{"formula": "CaMnAsH", "sg": "P4/nmm", "xc": "PET-OMat-S (machine-learned potential)", "shear modulus (Hill average) [GPa]": 35.36, "Young's modulus (Hill average) [GPa]": 89.46, "elastic constant C11 [GPa]": 127.3, "elastic constant C12 [GPa]": 57.56, "elastic constant C13 [GPa]": 50.77, "elastic constant C33 [GPa]": 57.80}
{"formula": "Nb2VSi2", "sg": "P4/mbm", "xc": "PET-OMat-S (machine-learned potential)", "shear modulus (Hill average) [GPa]": 110.2, "Young's modulus (Hill average) [GPa]": 276.5, "elastic constant C11 [GPa]": 307.8, "elastic constant C12 [GPa]": 131.0, "elastic constant C13 [GPa]": 128.9, "elastic constant C33 [GPa]": 295.0}
{"formula": "BeMg3S2Te2", "sg": "R3m", "xc": "MACE-MPA-0 (machine-learned potential)", "shear modulus (Hill average) [GPa]": 15.95, "Young's modulus (Hill average) [GPa]": 43.03, "elastic constant C11 [GPa]": 72.85, "elastic constant C12 [GPa]": 32.34, "elastic constant C13 [GPa]": 31.38, "elastic constant C33 [GPa]": 94.20}
{"formula": "InGa4AlN6", "sg": "P3", "xc": "GFN1-xTB (tight binding)", "shear modulus (Hill average) [GPa]": 45.96, "Young's modulus (Hill average) [GPa]": 118.8, "elastic constant C11 [GPa]": 162.0, "elastic constant C12 [GPa]": 66.68, "elastic constant C13 [GPa]": 53.23, "elastic constant C33 [GPa]": 189.2}
{"formula": "Hf2ZrCrN4", "sg": "Pmmm", "xc": "PET-OMat-S (machine-learned potential)", "shear modulus (Hill average) [GPa]": 125.6, "Young's modulus (Hill average) [GPa]": 323.4, "Poisson's ratio (Hill average)": 0.287, "longitudinal speed of sound in a polycrystal [km/s]": 6.391, "transverse speed of sound in a polycrystal [km/s]": 3.491, "elastic Debye temperature [K]": 518.0}
{"formula": "MoPtAu", "sg": "Cmmm", "xc": "PET-OMat-S (machine-learned potential)", "shear modulus (Hill average) [GPa]": 52.53, "Young's modulus (Hill average) [GPa]": 143.9, "Poisson's ratio (Hill average)": 0.370, "longitudinal speed of sound in a polycrystal [km/s]": 3.909, "transverse speed of sound in a polycrystal [km/s]": 1.776, "elastic Debye temperature [K]": 235.5}
{"formula": "Na2TlPO4", "sg": "I-42m", "xc": "SevenNet-l3i5 (machine-learned potential)", "shear modulus (Hill average) [GPa]": 16.57, "Young's modulus (Hill average) [GPa]": 44.55, "elastic constant C11 [GPa]": 91.66, "elastic constant C12 [GPa]": 33.31, "elastic constant C13 [GPa]": 39.48, "elastic constant C33 [GPa]": 46.45}
{"formula": "Mn14FeAl", "sg": "Amm2", "xc": "SevenNet-0 (machine-learned potential)", "shear modulus (Hill average) [GPa]": 44.30, "Young's modulus (Hill average) [GPa]": 124.8, "Poisson's ratio (Hill average)": 0.409, "longitudinal speed of sound in a polycrystal [km/s]": 5.983, "transverse speed of sound in a polycrystal [km/s]": 2.348, "elastic Debye temperature [K]": 356.2}
{"formula": "CsTlIn2Cl4", "sg": "P2/m", "case": "on the lattice of RbTlIn2Cl4", "xc": "PET-OMat-S (machine-learned potential)", "shear modulus (Hill average) [GPa]": 6.40, "Young's modulus (Hill average) [GPa]": 17.37, "Poisson's ratio (Hill average)": 0.356, "longitudinal speed of sound in a polycrystal [km/s]": 2.612, "transverse speed of sound in a polycrystal [km/s]": 1.234, "elastic Debye temperature [K]": 126.4}
{"formula": "GaAl4As4Sb", "sg": "I-4m2", "xc": "PET-OMat-S (machine-learned potential)", "shear modulus (Hill average) [GPa]": 36.18, "Young's modulus (Hill average) [GPa]": 90.75, "elastic constant C11 [GPa]": 116.1, "elastic constant C12 [GPa]": 23.70, "elastic constant C13 [GPa]": 44.87, "elastic constant C33 [GPa]": 94.04}
{"formula": "InP", "sg": "P63/mmc", "xc": "GFN1-xTB (tight binding)", "shear modulus (Hill average) [GPa]": 43.76, "Young's modulus (Hill average) [GPa]": 113.3, "elastic constant C11 [GPa]": 120.5, "elastic constant C12 [GPa]": 67.09, "elastic constant C13 [GPa]": 71.94, "elastic constant C33 [GPa]": 176.8, "lab value": "InP (zincblende, F-43m): shear modulus 36.5 GPa (isotropic polycrystal average), Young's modulus 93.8 GPa (isotropic polycrystal average)"}
{"formula": "Ag3CuAl2", "sg": "Amm2", "xc": "SevenNet-l3i5 (machine-learned potential)", "shear modulus (Hill average) [GPa]": 15.50, "Young's modulus (Hill average) [GPa]": 44.24, "Poisson's ratio (Hill average)": 0.427, "longitudinal speed of sound in a polycrystal [km/s]": 3.990, "transverse speed of sound in a polycrystal [km/s]": 1.427, "elastic Debye temperature [K]": 191.4}